{"formula": "low-density amorphous InGaZnO4 (5.24 g/cm³)", "case": "O atom (bonded to 4 In at 2.11 to 2.25 Å), pristine, quenched model 2", "xc": "LAK on r²SCAN geometries", "remark": "such values missed their lab check; a learned potential made the glass", "¹⁷O NMR quadrupolar coupling parameter C_Q [MHz]": -2.12}